[r2SCAN+rVV10] WF6 on amorphous Al2O3 bearing 7.2 nm⁻² F, coverage 0.90 per nm², intact (remark: one small patch, and a learned potential made the glass; the surface is metastable, as it has a lower form; a bond of the surface opens): min. d(F–Al), adsorbate F to surface Al = 1.74 angstrom, min. d(W–O), adsorbate W to surface O = 1.79 angstrom, largest adsorption-induced change in W-F bond length = 0.281 angstrom
[LAK on r2SCAN geometries] amorphous InGaZnO4, O atom (neighbours Ga at 1.86 Å (which has 3 O), In at 2.18 Å (5 O), In at 2.19 Å (5 O); 3.08 Å from the defect) at an O vacancy (charge +1; the missing O was bonded to 1 In, 1 Ga and 1 Zn; nearest metals Ga at 1.7 Å, Zn at 2.1 Å, In at 2.4 Å, Zn at 3.0 Å and Ga at 3.5 Å) (remark: not checked against measurements; a learned potential made the glass; this form is never the stable one in HSE06): ¹⁷O a_iso = -57.1 MHz, principal ¹⁷O hyperfine coupling constant of smallest magnitude = -46.0 MHz, ¹⁷O hyperfine coupling A_yy (intermediate-magnitude principal value) = -46.4 MHz, largest-magnitude principal component of the oxygen-17 hyperfine interaction = -79.1 MHz
[scalar-relativistic r2SCAN] neutral B atom interacting with a neutral Lu atom in vacuum, lowest electronic state found, classical scattering by the repulsive part of the potential, Lu striking B at rest, by laboratory energy (remark: not checked against measurements): cross-section for nuclear stopping at an energy of 1719 eV = 463 eV Å², cross-section for nuclear stopping at an energy of 5156 eV = 812 eV Å², cross-section for nuclear stopping at an energy of 17186 eV = 1300 eV Å², cross-section for nuclear stopping at an energy of 51557 eV = 1780 eV Å²
[RPA+rSE@PBEsol//r2SCAN+rVV10] HfCl4 adsorbed on bare Si(111), with adatoms and rest atoms (2×2), coverage 0.65 per nm², intact (remark: not checked against measurements; partly dissociated, with a bond stretched by over 18%; at best metastable, as a reacted form is lower in r2SCAN+rVV10): adsorption energy, negative when adsorption is favourable = -1.43 eV
[ωB97M-V/SMD//B3LYP-D4 with no outer waters] aqueous conversion of [Cu(C2H3O2)(H2O)5]⁺ (octahedral, doublet, ligand bound by 1 carboxyl O) to [Cu(C2H3O2)(H2O)3]⁺ (square pyramidal, doublet, ligand bound by 2 carboxyl O), balanced by liquid water; ligand, in any protonation state: acetate (remark: not checked against measurements): standard-state Gibbs free energy change (25 °C) = 4.7 kJ/mol
[DD-PBE0 on HSE06 geometries] monoclinic HfO2 [#14], Ru_Hf, charge -1, spin 1/2, about C1 symmetry, nucleus: Hf with 7 O at 2.04 to 2.24 Å, 3.15 Å from the atom with the most spin (remark: hardly checked against measurements for such a metal; the isotropic part lacks core polarization): ¹⁷⁷Hf Fermi contact hyperfine interaction = 17.8 MHz, ¹⁷⁷Hf dipolar HFC A_dip (A∥ = A_iso + 2A_dip) = 0.55 MHz
[r2SCAN-D4/SMD//B3LYP-D4 with no outer waters and a literature proton hydration energy] the aqueous equilibrium [Ti(C2H4NO2)(OH)3(H2O)] ⇌ [TiO(C2H4NO2)(OH)2(H2O)]⁻ + H⁺, ligand, in any protonation state: glycinate (remark: the same calculation in ωB97M-V/SMD missed its lab check; the method's mean absolute error on like measurements is 4.0 log units): pK_a at 25 °C = 9.3
[LAK] interstitial O in an amorphous SiO2 stack with Ru(0001) electrodes on both sides and 1.1 extra O per nm², 5.8 Å from the electrode's outer plane at interface 1, in the amorphous SiO2, 10.5×10¹³ per cm² (remark: one site in one model; only one void was searched; not checked against measurements): E_f at the electrode's E_F (O2 molecule reference) = 0.45 eV
[r2SCAN] cubic BN [#216], in shear on (111) along [11-2], other stresses relaxed: length of the most stretched B–N bond at 32.4% shear strain = 1.736 angstrom
[r2SCAN+rVV10] anatase TiO2 supercell of 8 formula units with 2 Ti replaced by Mg and 2 O vacancies, lowest arrangement found, stress-free, space group P21, the ideal anatase cell's axes a ≤ b (remark: this method missed its lab check; the anatase cell is probably only metastable; the anatase cell is partly reconstructed): soft-mode frequency ω_s in the a direction = 427 1/cm, frequency of the soft mode polarized along b = 170 1/cm, wavenumber of the soft transverse optical phonon polarised along c = 75 1/cm, ratio of the soft-mode dielectric strength to the ionic permittivity along a = 0.15, b-axis soft-mode contribution normalized to the b-axis ionic dielectric constant = 0.12, Δε_soft/ε_ion along c = 0.13
[r2SCAN + defect scattering theory] orthorhombic NiSi [#62], Nb_Ni (remark: not checked against measurements): orientationally averaged specific residual resistivity (dilute limit) = 33.8 μΩ cm per at.%, a-axis residual resistivity per atomic percent in the dilute limit = 27.0 μΩ cm per at.%, dilute-limit defect resistivity per at.% for current along b = 35.6 μΩ cm per at.%, specific residual resistivity along the c axis (dilute limit) = 38.7 μΩ cm per at.%
[transition-state theory on r2SCAN+rVV10] clean Mo(110) surface, reaction MoO2Cl2 → MoOCl2* + O* at a full inhibitor layer of butanoic acid (bound by nPrCOOH → C4H7O* + O* + ½ H2; 3.9 per nm²), 1.54 nm² cell, gas at 10 Pa (remark: not checked against measurements; a lower path may exist; from a constrained structure, not a true saddle; the inhibitors move aside, over an unknown barrier; the rate leaves out the wait in a deeper state, so may be far too fast; the top may be a constrained point on the way into the layer; with estimated vibrations): Arrhenius activation energy of the reaction from the adsorbed state at 400 °C = 1.15 eV, log10 of the attempt frequency for reaction from the adsorbed state in s⁻¹ at 400 °C = 13.9, log10 of the first-order rate constant for reaction of the adsorbed species, in s⁻¹, at 400 °C = 5.3, base-10 logarithm of the reverse rate coefficient in s⁻¹ at 400 °C = -3.8, base-10 logarithm of the reactive sticking coefficient, 400 °C = -3.1